Th$_4$O$_4$SeS$_3$ in I4mm was studied in SevenNet-0 (machine-learned potential), where its aggregate shear-wave velocity V$_S$ equals 2.402 km s⁻¹ and its Debye temperature from elastic wave velocities equals 303.3 K. Li$_2$Ga$_2$Se$_3$S in Cm was studied in PET-OMAD-S (machine-learned potential), where its aggregate shear-wave velocity V$_S$ equals 1.982 km s⁻¹ and its Debye temperature from elastic wave velocities equals 235.6 K. Li$_4$SiO$_4$ (lithium orthosilicate) in Cmcm was studied in PBE, where its aggregate shear-wave velocity V$_S$ equals 4.826 km s⁻¹ and its Debye temperature from elastic wave velocities equals 760.3 K. Within MACE-MPA-0 (machine-learned potential), HfZrSiGeO$_8$ in Pm is found to have an aggregate shear-wave velocity V$_S$ of 3.001 km s⁻¹ and a Debye temperature from elastic wave velocities of 444.0 K. Ba$_2$MoWO$_8$ in I$\bar{4}$ was studied in PET-OMat-S (machine-learned potential), where its aggregate shear-wave velocity V$_S$ equals 2.058 km s⁻¹ and its Debye temperature from elastic wave velocities equals 263.9 K. Within MACE-MPA-0 (machine-learned potential), Pd$_6$NiPtGe$_4$Si$_4$ in Cm is found to have an aggregate shear-wave velocity V$_S$ of 2.408 km s⁻¹ and a Debye temperature from elastic wave velocities of 323.7 K. Within SevenNet-l3i5 (machine-learned potential), TiGeSi$_2$N$_4$O$_2$ in P1 is found to have an aggregate shear-wave velocity V$_S$ of 4.165 km s⁻¹ and a Debye temperature from elastic wave velocities of 574.8 K. Pb$_2$CdAs$_2$ in Cmc2$_1$ was studied in PBE, where its aggregate shear-wave velocity V$_S$ equals 1.276 km s⁻¹ and its Debye temperature from elastic wave velocities equals 139.6 K. Within MACE-MPA-0 (machine-learned potential), Mn$_6$AlGaC$_2$ in Fm$\bar{3}$m is found to have an aggregate shear-wave velocity V$_S$ of 3.821 km s⁻¹ and a Debye temperature from elastic wave velocities of 560.9 K. Within LDA, LaScO$_3$ (lanthanum scandate) in C2/m is found to have an aggregate shear-wave velocity V$_S$ of 2.823 km s⁻¹ and a Debye temperature from elastic wave velocities of 394.3 K. Within r2SCAN+D3(BJ), Na$_3$Li$_5$Se$_4$ in P$\bar{4}$3m is found to have an aggregate shear-wave velocity V$_S$ of 2.361 km s⁻¹ and a Debye temperature from elastic wave velocities of 286.3 K. Within PBEsol, Sc$_5$InN$_6$ in C2/m is found to have an aggregate shear-wave velocity V$_S$ of 5.337 km s⁻¹ and a Debye temperature from elastic wave velocities of 779.9 K.